First-principles data

When the monoclinic Ba5Mg (100) surface in C2/m, No. 12 (slab thickness = 6.8 Å) is calculated with PBEsol, the DOS near EF (about ±0.2 eV) is 1.954 states/eV per atom.
We ran PBEsol on the hexagonal TbH3O3 (0001) surface (slab thickness = 8.8 Å) and found that its work function Φ is 2.71 eV.
When a (10-10)-oriented surface of trigonal Sr3P2 (strontium phosphide) in P-3m1, No. 164 (slab thickness = 13.2 Å) is calculated with HSE06, the calculated bandgap energy is 0.37 eV.
We ran PBEsol on Ga substituting for Sc (next to 2 As, 3 Sb and 1 Te) in Sc4Sb2AsTe in P2/m (1 in 16) and found that its energy of substitution is 2.80 eV.
When a neutral Te_i center in orthorhombic Cd6SSe2Te3 in Pmm2, No. 25 (24-atom host supercell) is calculated with HSE06, the displacement d_max of the most displaced host atom is 1.401 Å.
We ran r2SCAN on CdAlInO4 in Imma and found that its cell volume per atom is 12.1 Å3/atom.
When a (010)-oriented surface of monoclinic BaTa2O6 (barium metatantalate) in C2/m, No. 12 (slab thickness = 7.8 Å) is calculated with LDA, the EA is 2.62 eV.
When cubic MgHfCuZn in F-43m, No. 216 is calculated with MACE-MPA-0 (machine-learned potential) (remark: without LO-TO splitting), the highest Γ-point phonon frequency is 255 1/cm.